Calculated properties

| crystal | case | theory | remark | result |
|---|---|---|---|---|
| a Si vacancy near the interface of SiO2 on 4H-SiC(1-100) | 5.5 Å into the 4H-SiC from interface 1, at a site bonded to 4 C | DFT (r2SCAN) | one site in one model; the same calculation in HSE06 missed its lab check | Hubbard U of the defect level, U_eff, with q = -2 as the middle charge state 0.44 eV; Hubbard U of the defect level, U_eff, with q = -3 as the middle charge state 0.44 eV |
| In substituting for Hf near the a-HfO2/a-In3GaZn2O8 interface | 0.7 Å from interface 2 in a-HfO2, coordinated by 8 O | HISS | one site in one model; includes a wider rearrangement of the stack; involves a charge at which the stack's own anions bond to each other; the same calculation in HSE06 missed its lab check | Hubbard U of the defect level, U_eff, with q = 0 as the middle charge state -0.11 eV |
| interstitial H near the pseudomorphic Al0.5Ga0.5N/GaN(0001) interface | site in GaN, distance to interface 1 = 2.7 Å, GaN(0001) of Ga polarity next to Al0.5Ga0.5N, q = +1: bound to 1 N, q = -1: bound to 3 Ga | HISS | one site in one model; its depth differs with its charge; the same calculation in HSE06 missed its lab check | Hubbard U of the defect level, U_eff, with q = 0 as the middle charge state -1.91 eV |
| an O vacancy near the interface of Al2O3 on In-terminated InP(001) | 0.1 Å into the amorphous Al2O3 from interface 1, the upper cation-terminated (001) face of InP against Al2O3, at a site bonded to 1 Al + 2 In | TASK | one site in one model; includes a wider rearrangement of the stack; a charge may be bound only by the small cell; the same calculation in HSE06 missed its lab check | Hubbard U of the defect level, U_eff, with q = -1 as the middle charge state 0.56 eV |